Computed values

crystal  space group  case  method  remark  work function [eV]
tetragonal Zr3PdZn2  P4/mmm  (1 1 0) facet, d_slab = 9.4 Å  PBEsol  -  4.18
Cu3Au-type ZrPt3  -  (1 1 1) facet, d_slab = 4.6 Å  TASK  -  4.76
trigonal SrLaIr2Ga2  P-3m1  (11-20) facet, d_slab = 6.4 Å  vdW-DF-cx  -  2.95
tetragonal UCu2Si2  I4/mmm  (1 0 0) facet, d_slab = 3.9 Å  HSE06  -  4.12
tetragonal WIr2Ga  P4/mmm  (1 1 0) facet, d_slab = 6.0 Å  HSEsol+SOC  -  4.95
tetragonal RhPt2Al3  P4/mmm  (1 1 0) facet, d_slab = 6.2 Å  r2SCAN+SOC  -  4.96
cubic ScNi  Pm-3m  (1 1 0) facet, d_slab = 4.4 Å  r2SCAN  -  3.25
tetragonal AuHf  P4/nmm  (0 0 1) facet, d_slab = 6.3 Å  LDA  -  3.64
monoclinic Ni5Ge  C2/m  (1 0 0) facet, d_slab = 11.0 Å  HSE06  doubtful: the run may have ended in a false, metastable or unconverged electronic or spin state  4.09
orthorhombic HfNb2TiO8  Cmm2  (1 0 0) facet, d_slab = 10.1 Å  r2SCAN  -  4.24
rhombohedral Ti2V2CN3  R-3m  (11-20) facet, d_slab = 5.9 Å  r2SCAN  -  3.68
LiAg3Ru2O6  C2/m  (010) surface, 4.4 Å film  LDA  doubtful  5.61
argentic fluoride  -  (010) slab, approximately 11 Å thick  LDA  -  7.37
CaNiIn2  -  (001) film, about 8 Å thick, with Sn for the outermost In  LDA  -  4.38
Sc5Ru4Rh  P4/mmm  (110) surface, 9.0 Å film  r2SCAN  -  4.01
Ru3Ir  P-6m2  (11-20) surface, 6.7 Å film  r2SCAN  -  4.54
tetragonal ReGaSi  P4/nmm  (1 1 0) facet, d_slab = 6.7 Å  r2SCAN+rVV10  -  4.38
PdSn  -  (110) slab, approximately 10 Å thick, with Pb on the outermost Sn sites  HSE06  -  4.20
Zr3Au2Zn4  -  (001) slab, ~14 Å thick ({10-11} of the parent hexagonal lattice), outermost Zn replaced by Cu  HSE06  -  3.95
cubic EuPtGe  P213  (0 0 1) facet, d_slab = 6.5 Å  r2SCAN  -  3.63
orthorhombic Zr2Co2Al  Immm  (0 1 0) facet, d_slab = 13.0 Å  PBEsol  -  4.29
Nb2Se  -  (100) slab, approximately 14 Å thick, with V on the outermost Nb sites  PBEsol  -  4.03
tetragonal Sc5Co4Sn  P4/mmm  (1 1 0) facet, d_slab = 8.7 Å  r2SCAN  doubtful  4.02
tetragonal PdPtGe  P4/nmm  (1 0 0) facet, d_slab = 9.6 Å  r2SCAN  -  4.89
monoclinic Ti2ZrMoSe8  C2/m  freestanding sheet, 2 ML  r2SCAN+rVV10  -  5.62
tetragonal TiCo3Al2  P4/mmm  (1 1 0) facet, d_slab = 4.1 Å  LDA  -  4.54
trigonal Nb3W2Mo4  P-3m1  (10-10) facet, d_slab = 3.9 Å  r2SCAN  -  4.10
Pd8Cu  -  (110) slab, approximately 12 Å thick, {100} in cubic notation, with nickel replacing the outermost palladium  r2SCAN  -  4.46
trigonal Mg3RhAg2  P-3m1  (10-10) facet, d_slab = 7.8 Å  HSE06  -  3.80
tetragonal MnCoS2  P-4m2  freestanding sheet, number of layers: 1  r2SCAN+D3(BJ)  -  4.99
hexagonal Sc2N  P63mc  (11-20) facet, d_slab = 4.8 Å  HISS  -  3.11
tetragonal CaAg2Ge2  I4/mmm  (1 0 0) facet, d_slab = 8.6 Å  PBEsol  -  4.06